{"compound": "ZrSn3S6Te2", "space_group": "Cm", "system": "Cl substituting for S (site 2 of 4), 1 in 12", "method": "HSE06 hybrid DFT", "DOS near EF (about ±0.4 eV) [states/eV per atom]": 0.154}